DFT results

With optB88-vdW+U, we obtain for MnFr₂I₂Cl₄ (No. 139) (+1% biaxial strain in the (001) plane, other dimensions held) a largest atomic spin magnetic moment of 3.815 Bohr magnetons.